Computed values

Q: What does B2GP-PLYP-D3(BJ)//ωB97X-D3(BJ) give for gaseous VMe3 (name: trimethylvanadium) (remark: the singlet is spin-contaminated, so the true gap is probably about twice this)?
A: The electronic energy of the singlet relative to the triplet is 0.41 eV.